{"compound": "Sc3In3Ga2N8", "space_group": "C2/m", "system": "substitutional phosphorus impurity at the nitrogen site (site 5 of 5), 1 out of 24", "method": "PET-OMat-S (machine-learned potential)", "substitution energy E_sub [eV]": 2.02}
{"compound": "CdHg5STe5", "space_group": "Cm", "system": "neutral H interstitial, 36-atom cell, from the pure elements", "method": "DFT (r2SCAN)", "remark": "doubtful", "E_f [eV]": 0.61}
{"compound": "VSn", "space_group": "I4/mmm", "system": "(001) surface, 7.4 Å thin film", "method": "DFT-PBEsol", "calculated band gap Eg [eV]": 0.00}
{"compound": "Sr3NiAl3Ge2", "space_group": "P-62m", "method": "PBEsol+DMFT", "largest screened d-shell local moment in the paramagnetic phase [μB]": 0.051, "largest instantaneous d-shell magnetic moment [μB]": 0.981}
{"compound": "Ni5Al", "space_group": "P-62m", "system": "(10-10) surface, 11.2 Å thin film", "method": "DFT (r2SCAN)", "⟨dNN⟩ [Å]": 2.418, "film thickness measured between the outermost atomic centers [Å]": 9.795, "shortest interatomic distance [Å]": 2.380}
{"compound": "SrMoGeO5", "space_group": "C2/c", "system": "neutral oxygen monovacancy (site 1 of 3), supercell size: 32 atoms", "method": "PBEsol+DMFT", "largest screened d-shell local moment in the paramagnetic phase [μB]": 2.754, "largest instantaneous d-shell magnetic moment [μB]": 2.951}
{"compound": "Mn4SnO8", "space_group": "C2/m", "system": "substitutional sulfur impurity at the oxygen site (site 2 of 3), 1 out of 16", "method": "r2SCAN+rVV10", "remark": "not the ground state", "calculated largest energy gap near the Fermi level [eV]": 0.434, "calculated energy of the lowest unoccupied state relative to the highest occupied state [eV]": 0.434}
{"compound": "Zr2AuAl2", "space_group": "C2/m", "method": "PET-OMat-S (machine-learned potential)", "E_form [eV atom⁻¹]": -0.56}
{"compound": "CaIr2Ge2", "space_group": "I4/mmm", "system": "neutral Ar interstitial, 25-atom cell", "method": "DFT-PBEsol", "density of electronic states g(E) within roughly 0.4 eV on either side of the Fermi level [states/eV per atom]": 0.295}
{"compound": "ZrRuFeSn", "space_group": "P-43m", "method": "r2SCAN+rVV10", "E_form [eV atom⁻¹]": -0.36}
{"compound": "SrCa8Bi6", "space_group": "R-3", "method": "DFT-PBEsol", "unit-cell edge length a [Å]": 9.155, "lattice constant c [Å]": 21.50, "crystallographic density Dx [g/cc]": 5.306, "⟨dNN⟩ [Å]": 3.186, "shortest interatomic distance [Å]": 3.127}
{"compound": "NiSe2 (nickel diselenide)", "space_group": "P-3m1", "system": "2D form, 1-layer", "method": "r2SCAN+D3(BJ)", "electron affinity (EA) [eV]": 4.95}